compound & space group & functional & net moment [μB/atom] \\
\hline
IrSiSe & P21/c & r2SCAN+rVV10 & 0.00 \\
K2FeO3 & Cmcm & r2SCAN+U & 0.00 \\
Pd3Sb2Te2 & R-3m & rev-vdW-DF2 & 0.00 \\
tin(II) telluride (SnTe) & R3m & r2SCAN+rVV10 & 0.00 \\
ZnSiSe3 & I-42d & r2SCAN+rVV10 & 0.00 \\
TlTaO3 & Pm-3m & PBEsol & 0.00 \\
HgIn4As5 & I-4 & r2SCAN & 0.00 \\
LiGa6Si & R-3m & r2SCAN+rVV10 & 0.00 \\